Computed values

Task: estimate the hybrid DFT (HSE06) result for the Sc–C complex (Sc$_{Si}$–C$_{i}$) in 4H-SiC (4H polytype, charge 0, spin 1/2, on the quasi-cubic site of Si, about Cs symmetry, nucleus: C with 1 C at 1.29 Å, 1 Si at 1.75 Å and 1 Sc at 2.18 Å, part of the defect, 1.29 Å from the atom with the most spin).
Answer: ¹³C hyperfine A-tensor eigenvalue closest to zero 0.27 MHz, A(¹³C) principal value (second largest in magnitude) 1.88 MHz, ¹³C hyperfine principal value A$_{zz}$ (largest in magnitude) 69.6 MHz and core spin-polarisation contribution to the ¹³C Fermi contact term -23.5 MHz